Calculated properties

Q: What does r²SCAN+rVV10 give for Cmcm InBr(110) on P21/c ZrO2(11-1)?
A: The work per unit area to separate the interface into two free surfaces is 0.640 J m⁻², the smallest cross-interface atomic separation is 2.13 Å and the potential step due to the interface dipole is 0.389 eV.

Task: estimate the r²SCAN+rVV10 result for an I-42d CuAlS2(110)/Fd-3m Si(110) junction, coincidence cell 2.
Answer: work per unit area to separate the interface into two free surfaces 2.02 J m⁻², smallest cross-interface atomic separation 2.25 Å and potential step due to the interface dipole -0.274 eV

Q: What does r²SCAN+rVV10 give for a P4/nmm BiOBr(001)/I-4 Cu2ZnSnS4(100) junction?
A: The work per unit area to separate the interface into two free surfaces is 0.201 J m⁻².

Task: estimate the r²SCAN+rVV10 result for P4/mmm CoPt(001) on C2/m Ga2O3(100) (remark: this method failed a lab check: work of separation).
Answer: work per unit area to separate the interface into two free surfaces 1.26 J m⁻²